| Formula | Space group | Case | Method | Density of states within about 0.4 eV of the Fermi energy [states/eV per atom] |
|---|---|---|---|---|
| Sc3SiS2 | C2/m | In_Sc (site 1 of 2), 1 out of 15 | OFR2 | 0.359 |